## wurtzite CdS, point defect Zn(i)
the study of a defect in DD-RSH-CAM (with r²SCAN+rVV10's lattice and size correction) results
donor level below the CBM (DD-RSH-CAM): 0.29 eV
depth of the deepest CTL from the closest band edge (DD-RSH-CAM functional): 0.54 eV

## NaKO in No. 129
hybrid DFT (HSE06) results
computed bandgap energy: 3.84 eV

## Ir2ThSi2 in No. 129
DFT (r2SCAN) results
shear elastic modulus: 92 GPa
tensile modulus: 241 GPa

## NiAs2O4 in No. 135
r²SCAN+U results
D_calc: 4.70 g/cm3
formation energy with respect to competing phases: -39 meV per atom

## ZrHfSb in No. 62, (210) face
the study of adsorption in HSE06 (starting from r²SCAN's structures) results
DFT-HSE06 adsorption energy of atomic hydrogen: -1.437 eV

## Hf3CaN4 in No. 194
DFT (r2SCAN) results
shear elastic modulus: 153 GPa
tensile modulus: 373 GPa

## BiHoRa2O6 in No. 225
DFT (r2SCAN) results
remark: 4f moments left out
net spin moment: 0.00 μB/atom

## Sn6PbLa3 in No. 65, point defect P(i)
DFT (r2SCAN) results
remark: with the framework broken
P binding energy (one added atom): -0.14 eV

## AlInO3 in No. 194
r²SCAN+rVV10 results
volume per atom: 10.8 Å³ per atom

## Sn7Ba24SiO40 in No. 119
hybrid DFT (HSE06) results
volume per atom: 18.3 Å³ per atom

## K3U4O12 in Im-3m
DFT (r2SCAN) results
volume per atom: 16.3 Å³ per atom

## Zr6N5 in No. 12, (131) face
the study of adsorption in HSE06+D4 (starting from r²SCAN's structures) results
HSE06-D4 Ead of O: -2.70 eV

## Ta9O25P in No. 82
hybrid DFT (HSE06) results
computed bandgap energy: 4.38 eV

## Ti3PtBa4O12 in No. 166
DFT (r2SCAN) results
average surface energy of the equilibrium crystal shape: 1.03 J/m²
percentage area of the main crystallographic form in the equilibrium habit: 40 %
particle flatness (Wulff model): 1
crystal elongation from the Wulff construction: 1.34
degree of sphericity of the equilibrium crystal habit: 0.93
ΔEf (5 nm particle): -2.881 eV per atom

## TaMgLaCaO6 in No. 7
DFT (r2SCAN) results
D_calc: 6.48 g/cm3
formation energy with respect to competing phases: -22 meV per atom
energy of cohesion: 6.66 eV per atom

## AlCuSi2O6 in No. 15
DFT (r2SCAN) results
D_calc: 4.04 g/cm3
energy of cohesion: 6.01 eV per atom

## epsilon-V4Ag2O11 in No. 12, (100) face
HSE06, as a correction to r²SCAN results
EA (HSE06): 5.78 eV
ionisation energy calculated with HSE06: 7.98 eV

## Cd8Zn23CrTe32 in P-42m
r²SCAN+rVV10 results
shear elastic modulus: 20 GPa
tensile modulus: 52 GPa

## MoO2Br2 in No. 9
hybrid DFT (HSE06) results
computed minimum direct band gap: 2.21 eV

## Fe3Mo2Si in No. 194, (11-20) face, slab: large
DFT (r2SCAN) results
O adsorption energy (r2SCAN): -1.965 eV

## Ge3Si13 in No. 1, point defect Cd(Ge)
r²SCAN, against HSE06's band edges results
acceptor level above the VBM: 0.26 eV
ionisation energy of the defect's deepest level with respect to the closer band edge: 0.31 eV

## Mn3FeGe2 in Cm, (310) surface
DFT (r2SCAN) results
work function: 4.45 eV

## BiIrSb in No. 14
DFT (r2SCAN) results
bulk modulus B0: 115 GPa

## ZnMgS2 in No. 115
DFT (r2SCAN) results
formation energy: -1.30 eV per atom

## SnTe3 in No. 11
r²SCAN+rVV10 results
shear elastic modulus: 17 GPa
tensile modulus: 40 GPa

## GaInTe in No. 109
DFT (r2SCAN) results
bulk modulus B0: 36 GPa

## Sc2S3 in No. 70
derived from HSE06, and from the study of doping limits (r²SCAN, against HSE06's band edges) results
doping-limit window width: 2.05 eV

## Nb7CoLi24O32 in No. 8
hybrid DFT (HSE06) results
computed bandgap energy: 2.18 eV

## Cd2Hf4O in No. 12
DFT (r2SCAN) results
formation energy: -0.76 eV per atom

## Ta2Zn2O7 in No. 12
DFT (r2SCAN) results
formation energy: -2.48 eV per atom

## CuSc3 in No. 62
DFT (r2SCAN) results
bulk modulus B0: 64 GPa

## wurtsalt ZrZnN2
HSE06+D3 results
net spin moment: 0.00 μB/atom